Computed values

An Au interstitial (Au(i)) in Ge4 S3 Se1 (P-1, triclinic) (an ordered alloy) was studied in r2SCAN+rVV10, where its nearest-neighbor Au-S distance (charge state +1) equals 2.31 angstrom and its nearest-neighbor Au-Ge distance (charge state -1) equals 2.39 angstrom.